formula; symmetry; functional; result
KNbO2; P63/mmc; rev-vdW-DF2; total magnetic moment per atom 0.00 μ_B/atom
Ti2NH2; P-3m1, #164; r2SCAN meta-GGA; "e-ph-limited resistivity at 300 K, minimised over current direction 12.97 μΩ-cm; ratio of the largest to the smallest principal resistivity 1.14; ρph(77 K) from Ziman's formula with r2SCAN 0.76 μΩ-cm; r2SCAN relative temperature coefficient of the electron-phonon resistivity, d(ln ρ)/dT, at 300 K 0.471 % per K; Drude mean free time of electrons at 300 K from the r2SCAN functional 10.8 fs; intraband plasma energy at the r2SCAN level 5.79 eV"